First-principles data

Compound & Space group & Case & Method & Remark & Spin population summed over all Hf atoms [electrons] & Spin population summed over all O atoms [electrons] & Spin population summed over all Ru atoms [electrons] \\
\hline
monoclinic HfO2 & P21/c & interstitial Ru, charge +2, spin 1, about Ci symmetry & PBEsol on HSE06 geometries & the ground state is unsure & 0.01 & 0.50 & 1.49 \\